Calculated properties

Compound, Case, Method, Remark, Quadrupole coupling C_Q of ¹⁷O [MHz]
amorphous InGaZnO4 quenched at 270 K/ps, "O atom (bonded to 2 In and 2 Ga; 2.80 Å from the defect) at interstitial H (charge -1; as a hydroxyl; nearest metals Ga at 2.3 Å, Ga at 2.6 Å, In at 2.9 Å, Ga at 2.9 Å and Zn at 3.0 Å)", LAK on r2SCAN geometries, "such values missed their lab check; a learned potential made the glass; metals trap two of the electrons, and in HSE06 such forms are almost never as stable as charge +1; includes a lasting rearrangement of the glass", 1.93